DFT results

YCu$_{6}$Ge$_{2}$ (space group P4/mmm, No. 123), neutral interstitial B atom ($\mathrm{B_{i}}$), 36-atom simulation cell, with respect to the elemental phases by rMS-RPBEl (remark: doubtful: it includes the strain energy of another functional's geometry) -> formation energy 1.61 eV
Sc4IrAl3 (space group Pmmm), neutral Ir-on-Sc antisite (next to 4 Al, 4 Ir and 6 Sc), 32-atom cell, from the pure elements by r2SCAN-L (remark: doubtful: it includes the strain energy of another functional's geometry) -> formation energy 0.75 eV